Computed values

Within r2SCAN, LiSc2TaO6 (space group R3) is found to have an energy separation between the two highest valence bands of 0.00 eV. Na2LiAg3Cl6 (space group C2/m) was studied in r2SCAN+SOC, where its magnitude of the valence-band spin splitting equals 0.00 meV, its valence-band spin-splitting coefficient α equals 0.00 eV Å, its energy separation of the spin-split conduction bands equals 0.00 meV and its linear spin-splitting coefficient of the conduction band equals 0.00 eV Å. ScVFe4 (space group F-43m) was studied in r2SCAN, where its imaginary dielectric function ε_2 (interband only) at 0.5 eV equals 34, its imaginary dielectric function ε_2 (interband only) at 0.75 eV equals 47, its imaginary dielectric function ε_2 (interband only) at 1 eV equals 43, its imaginary dielectric function ε_2 (interband only) at 1.25 eV equals 37, its imaginary dielectric function ε_2 (interband only) at 1.5 eV equals 43 and its imaginary dielectric function ε_2 (interband only) at 2 eV equals 23. Within r2SCAN, Tl3WO3F3 (space group R3) is found to have a hole effective mass in the ab plane of 3.0 m0 and a m*_h,∥c of 2.9 m0. Within r2SCAN+U, Li2CoSi2O6 (space group Fdd2) is found to have a mean net atomic charge of Li from Bader analysis of 0.90 e, a mean net atomic charge of Co from Bader analysis of 1.37 e, a mean net atomic charge of Si from Bader analysis of 3.32 e and a mean net atomic charge of O from Bader analysis of -1.63 e. Within r2SCAN, CoRu4Ir4 (space group I4/mmm) is found to have a log-log slope of magnetic moment versus volume of 2.88 and a modulus of hydrostatic compression of 326 GPa. Sc2PdSe (space group Cmcm) was studied in r2SCAN, where its imaginary dielectric function ε_2 (interband only) at 0.5 eV equals 48, its imaginary dielectric function ε_2 (interband only) at 0.75 eV equals 20, its imaginary dielectric function ε_2 (interband only) at 1 eV equals 14, its imaginary dielectric function ε_2 (interband only) at 1.25 eV equals 12, its imaginary dielectric function ε_2 (interband only) at 1.5 eV equals 11 and its imaginary dielectric function ε_2 (interband only) at 2 eV equals 9.2. Ti2NbZn3 (space group P4/mmm) was studied in r2SCAN, where its ratio of absorption cross-section to particle volume for a small sphere suspended in water at wavelengths of 400 to 700 nm equals 14 μm²/μm³ and its ratio of absorption cross-section to particle volume for a small sphere suspended in water at wavelengths of 700 to 1350 nm equals 6.1 μm²/μm³.